Crystal & Space group & Case & Method & Remark & Smallest-magnitude principal value of the ¹⁷O hyperfine tensor [MHz] & Intermediate-magnitude principal value of the ¹⁷O hyperfine tensor [MHz] & Oxygen-17 hyperfine interaction tensor eigenvalue farthest from zero [MHz] & Core-polarization contribution to the ¹⁷O isotropic hyperfine coupling constant [MHz] \\
\hline
monoclinic hafnium oxide & - & palladium at the hafnium position (Pd$_\text{Hf}$), charge +1, spin 1/2, about C1 symmetry, nucleus: O with 1 Pd at 2.01 Å and 2 Hf at 2.32 to 2.33 Å, with the most spin & HSE & - & 63.3 & 74.1 & -310 & 112 \\
α-alumina & - & chlorine-lanthanum pair (Cl$_\text{O}$–La$_\text{Al}$), charge 0, spin 1/2, about C1 symmetry, nucleus: O with 4 Al at 1.80 to 1.99 Å, 3.34 Å from the atom with the most spin & HSE & this charge is never the stable one & -169 & -169 & -195 & 3.83 \\
monoclinic zirconia & P2$_{1}$/c & carbon-magnesium pair (C$_\text{O}$–Mg$_\text{Zr}$), charge 0, spin 1, on the O site with 3 Zr at a mean 2.09 Å, about C1 symmetry, nucleus: O with 3 Zr at 2.15 to 2.21 Å and 1 Mg at 2.27 Å, 2.7 Å from the atom with the most spin & HSE & - & -6.58 & -7.33 & -13.8 & 1.81 \\